Calculated properties

| Compound | System | Functional | Remark | Areal number density of film O to electrode Pt contacts [per nm²] | Minimum distance between O in the film and Pt in the electrode [Å] | avg. contact length, film O to electrode Pt [Å] | Areal number density of film Nb to electrode Pt contacts [per nm²] | Minimum distance between Nb in the film and Pt in the electrode [Å] | avg. contact length, film Nb to electrode Pt [Å] |
|---|---|---|---|---|---|---|---|---|---|
| tetragonal (P4mm) KNbO3(001) sandwiched between short-circuited Pt(001) electrodes | 16 cation planes thick, ending in NbO2 below and KO above, fcc Pt strained to fit the film, abrupt single-domain model, polarized toward the top interface, at the interface that the polarization points away from | r2SCAN+rVV10 | not checked against measurements | 12.7 | 2.18 | 2.18 | 25.4 | 2.97 | 2.97 |